| Compound | Symmetry | Theory | Result |
|---|---|---|---|
| rhombohedral Mn₂Ru₄GaGe | R3̄m, rhombohedral | r2SCAN | principal component of the electric field gradient at the manganese site -0.22 ×10²¹ V/m²; asymmetry parameter of the electric field gradient at Mn 0.00; absolute value of the nuclear quadrupole coupling constant of manganese 1.80 MHz; highest Mn NQR frequency 0.539 MHz; principal component of the electric field gradient at the gallium site 0.40 ×10²¹ V/m²; asymmetry parameter of the electric field gradient at Ga 0.00 |
| orthorhombic FrCuZrSe₃ | Cmcm, orthorhombic | r²SCAN+rVV10 | principal component of the electric field gradient at the zirconium site 2.00 ×10²¹ V/m²; asymmetry parameter of the electric field gradient at Zr 0.67; absolute value of the nuclear quadrupole coupling constant of zirconium 8.53 MHz; highest Zr NQR frequency 2.38 MHz |
| monoclinic TlNpPuO₆ | C2/m, monoclinic | r²SCAN+U | principal component of the electric field gradient at the thallium site -21.6 ×10²¹ V/m²; asymmetry parameter of the electric field gradient at Tl 0.21 |
| monoclinic Ba₈Ni₂Au | C2/m, monoclinic | r2SCAN | principal component of the electric field gradient at the nickel site -4.05 ×10²¹ V/m²; asymmetry parameter of the electric field gradient at Ni 0.13; absolute value of the nuclear quadrupole coupling constant of nickel 15.9 MHz; highest Ni NQR frequency 7.95 MHz |
| K2MoAs2O9 | P21/c | r2SCAN | principal component of the electric field gradient at the molybdenum site -8.11 ×10²¹ V/m²; asymmetry parameter of the electric field gradient at Mo 0.84; absolute value of the nuclear quadrupole coupling constant of molybdenum 4.31 MHz; highest Mo NQR frequency 1.17 MHz |
| rhombohedral Mg₃VBr₈ | R3̄m, rhombohedral | r²SCAN+U+rVV10 | principal component of the electric field gradient at the magnesium site 0.117 ×10²¹ V/m²; asymmetry parameter of the electric field gradient at Mg 0.02; absolute value of the nuclear quadrupole coupling constant of magnesium 0.561 MHz; highest Mg NQR frequency 0.168 MHz; principal component of the electric field gradient at the vanadium site 0.054 ×10²¹ V/m²; asymmetry parameter of the electric field gradient at V 0.07 |
| monoclinic Sn₅(BF₄)F₉ | P2₁/c, monoclinic | r²SCAN+rVV10 | principal component of the electric field gradient at the boron site -0.21 ×10²¹ V/m²; asymmetry parameter of the electric field gradient at B 0.95; absolute value of the nuclear quadrupole coupling constant of boron 0.204 MHz; highest B NQR frequency 0.117 MHz |
| tetragonal Rb₂ReI₂Br₄ | I4/m, tetragonal | r²SCAN+rVV10 | principal component of the electric field gradient at the rubidium site 0.23 ×10²¹ V/m²; asymmetry parameter of the electric field gradient at Rb 0.00; absolute value of the nuclear quadrupole coupling constant of rubidium 0.744 MHz; highest Rb NQR frequency 0.372 MHz; principal component of the electric field gradient at the rhenium site 5.54 ×10²¹ V/m²; asymmetry parameter of the electric field gradient at Re 0.00 |
| tetragonal Ir₂ZrAl | P4/mmm, tetragonal | r2SCAN | principal component of the electric field gradient at the zirconium site -4.55 ×10²¹ V/m²; asymmetry parameter of the electric field gradient at Zr 0.00; absolute value of the nuclear quadrupole coupling constant of zirconium 19.4 MHz; highest Zr NQR frequency 5.81 MHz; principal component of the electric field gradient at the aluminum site -0.44 ×10²¹ V/m²; asymmetry parameter of the electric field gradient at Al 0.00 |
| hexagonal Sc₁₀As₃Se₃ | P6̄2m, hexagonal | r2SCAN | principal component of the electric field gradient at the arsenic site 2.64 ×10²¹ V/m²; asymmetry parameter of the electric field gradient at As 0.06; absolute value of the nuclear quadrupole coupling constant of arsenic 19.8 MHz; highest As NQR frequency 9.92 MHz; principal component of the electric field gradient at the selenium site -1.21 ×10²¹ V/m²; asymmetry parameter of the electric field gradient at Se 0.77 |
| SnNb2Te4 | P21/c | r²SCAN+rVV10 | principal component of the electric field gradient at the tin site -33.7 ×10²¹ V/m²; asymmetry parameter of the electric field gradient at Sn 0.72 |
| monoclinic La₂MnTiS₆ | P2₁/c, monoclinic | r2SCAN | principal component of the electric field gradient at the lanthanum site -7.13 ×10²¹ V/m²; asymmetry parameter of the electric field gradient at La 0.43; absolute value of the nuclear quadrupole coupling constant of lanthanum 35.5 MHz; highest La NQR frequency 7.47 MHz; principal component of the electric field gradient at the manganese site 2.42 ×10²¹ V/m²; asymmetry parameter of the electric field gradient at Mn 0.66 |
| monoclinic Sc₄Ga₂O | P2₁/m, monoclinic | r2SCAN | principal component of the electric field gradient at the oxygen site -0.29 ×10²¹ V/m²; asymmetry parameter of the electric field gradient at O 0.92; absolute value of the nuclear quadrupole coupling constant of oxygen 0.178 MHz; highest O NQR frequency 0.048 MHz |
| monoclinic SrRhCu | C2/m, monoclinic | r2SCAN | principal component of the electric field gradient at the copper site 3.79 ×10²¹ V/m²; asymmetry parameter of the electric field gradient at Cu 0.46; absolute value of the nuclear quadrupole coupling constant of copper 20.2 MHz; highest Cu NQR frequency 10.4 MHz |
| BiGa3(BO3)4 | R32 | r2SCAN | principal component of the electric field gradient at the bismuth site -12.9 ×10²¹ V/m²; asymmetry parameter of the electric field gradient at Bi 0.00; absolute value of the nuclear quadrupole coupling constant of bismuth 132 MHz; highest Bi NQR frequency 22.0 MHz; principal component of the electric field gradient at the gallium site -1.08 ×10²¹ V/m²; asymmetry parameter of the electric field gradient at Ga 0.76 |
| orthorhombic K₂UOS₃ | Immm, orthorhombic | r²SCAN+rVV10 | principal component of the electric field gradient at the oxygen site -2.07 ×10²¹ V/m²; asymmetry parameter of the electric field gradient at O 0.84; absolute value of the nuclear quadrupole coupling constant of oxygen 1.28 MHz; highest O NQR frequency 0.348 MHz |
| hexagonal YAu₂In | P6₃/mmc, hexagonal | r2SCAN | principal component of the electric field gradient at the yttrium site -3.53 ×10²¹ V/m²; asymmetry parameter of the electric field gradient at Y 0.00; principal component of the electric field gradient at the indium site 16.1 ×10²¹ V/m²; asymmetry parameter of the electric field gradient at In 0.00; absolute value of the nuclear quadrupole coupling constant of indium 301 MHz; highest In NQR frequency 50.2 MHz |
| tetragonal LaIn₃ | I4/mmm, tetragonal | r2SCAN | principal component of the electric field gradient at the lanthanum site 2.52 ×10²¹ V/m²; asymmetry parameter of the electric field gradient at La 0.00; absolute value of the nuclear quadrupole coupling constant of lanthanum 12.5 MHz; highest La NQR frequency 2.68 MHz |
| monoclinic Ti₂Mo | C2/m, monoclinic | r2SCAN | principal component of the electric field gradient at the titanium site 1.32 ×10²¹ V/m²; asymmetry parameter of the electric field gradient at Ti 0.87; absolute value of the nuclear quadrupole coupling constant of titanium 7.86 MHz; highest Ti NQR frequency 1.55 MHz; principal component of the electric field gradient at the molybdenum site 9.45 ×10²¹ V/m²; asymmetry parameter of the electric field gradient at Mo 0.34 |
| TiTa3Mo | Cm | r2SCAN | principal component of the electric field gradient at the titanium site -1.05 ×10²¹ V/m²; asymmetry parameter of the electric field gradient at Ti 0.49; absolute value of the nuclear quadrupole coupling constant of titanium 6.26 MHz; highest Ti NQR frequency 1.31 MHz; principal component of the electric field gradient at the molybdenum site 1.84 ×10²¹ V/m²; asymmetry parameter of the electric field gradient at Mo 0.98 |
| Ba2Pd6ZnAs | C2/m | r2SCAN | principal component of the electric field gradient at the barium site 2.14 ×10²¹ V/m²; asymmetry parameter of the electric field gradient at Ba 0.67; absolute value of the nuclear quadrupole coupling constant of barium 12.2 MHz; highest Ba NQR frequency 6.56 MHz; principal component of the electric field gradient at the zinc site -11.7 ×10²¹ V/m²; asymmetry parameter of the electric field gradient at Zn 0.22 |
| monoclinic MgCoSi₂O₆ | C2/c, monoclinic | r²SCAN+U | principal component of the electric field gradient at the magnesium site -2.33 ×10²¹ V/m²; asymmetry parameter of the electric field gradient at Mg 0.05; absolute value of the nuclear quadrupole coupling constant of magnesium 11.2 MHz; highest Mg NQR frequency 3.36 MHz; principal component of the electric field gradient at the cobalt site 9.78 ×10²¹ V/m²; asymmetry parameter of the electric field gradient at Co 0.69 |
| Y6Te2Se | C2/m | r²SCAN+rVV10 | principal component of the electric field gradient at the tellurium site -9.47 ×10²¹ V/m²; asymmetry parameter of the electric field gradient at Te 0.31; principal component of the electric field gradient at the selenium site -1.17 ×10²¹ V/m²; asymmetry parameter of the electric field gradient at Se 0.04 |
| monoclinic RbLi₂(OH)₃ | P2₁/m, monoclinic | r2SCAN | principal component of the electric field gradient at the rubidium site 0.97 ×10²¹ V/m²; asymmetry parameter of the electric field gradient at Rb 0.48; absolute value of the nuclear quadrupole coupling constant of rubidium 3.12 MHz; highest Rb NQR frequency 1.62 MHz; principal component of the electric field gradient at the lithium site 0.12 ×10²¹ V/m²; asymmetry parameter of the electric field gradient at Li 0.98 |